Crystal	Space group	Functional	States at the Fermi level per eV per atom of its element (Zr 4d)	States at the Fermi level per eV per atom of its element (Se 4p)
orthorhombic RbZr2Se6	Immm, No. 71	r²SCAN+rVV10	0.043	0.086